{"compound": "hexagonal Co5Cu", "space_group": "P-62m", "system": "+2.4% [1-100] uniaxial strain", "method": "GGA-PBEsol", "remark": "doubtful", "uniaxial stress σ (positive in tension) [GPa]": 6.183}
{"compound": "Ge2TeSe", "space_group": "Pmc21", "system": "-3.6% uniaxial strain along [100]", "method": "rev-vdW-DF2", "uniaxial stress σ (positive in tension) [GPa]": -1.591}
{"compound": "tetragonal SrPdZnGe2", "space_group": "I-4m2", "system": "uniaxial [100] strain of +3%, laterally clamped", "method": "GGA-PBE", "uniaxial stress σ (positive in tension) [GPa]": 3.278}
{"compound": "pyrochlore cadmium pyroantimonate", "system": "uniaxial [001] strain of +3%, laterally clamped", "method": "GGA-PBEsol", "uniaxial stress σ (positive in tension) [GPa]": 7.798}
{"compound": "Cd8S7Se", "space_group": "P3m1", "system": "+4.5% uniaxial strain along [1-100], other dimensions held", "method": "DFT-LDA", "uniaxial stress σ (positive in tension) [GPa]": 3.966}
{"compound": "orthorhombic PdNi2", "space_group": "Immm", "system": "+1.5% [001] uniaxial strain", "method": "GGA-PBE", "remark": "doubtful", "uniaxial stress σ (positive in tension) [GPa]": 1.807}
{"compound": "trigonal Bi2Se", "space_group": "P-3m1", "system": "+2.4% [11-20] uniaxial strain", "method": "PBE+D3", "uniaxial stress σ (positive in tension) [GPa]": 0.763}
{"compound": "orthorhombic SrSi6N8", "space_group": "Imm2", "system": "-4.5% [001] uniaxial strain", "method": "r²SCAN", "uniaxial stress σ (positive in tension) [GPa]": -16.22}
{"compound": "monoclinic antimony sulfide iodide (SbSI)", "space_group": "P21/m", "system": "-1% [100] uniaxial strain", "method": "rev-vdW-DF2", "uniaxial stress σ (positive in tension) [GPa]": -0.281}
{"compound": "cubic cadmium(II) fluoride", "system": "uniaxial [110] strain of -4.5%, laterally clamped", "method": "GGA-PBEsol", "uniaxial stress σ (positive in tension) [GPa]": -7.660}
{"compound": "AgCuO", "space_group": "Cmme", "system": "+1.2% uniaxial strain along [001]", "method": "GGA-PBE", "remark": "doubtful", "uniaxial stress σ (positive in tension) [GPa]": -0.006}
{"compound": "orthorhombic GeSi2O6", "space_group": "C222", "system": "uniaxial [001] strain of +3%, laterally clamped", "method": "GGA-PBEsol", "uniaxial stress σ (positive in tension) [GPa]": 4.962}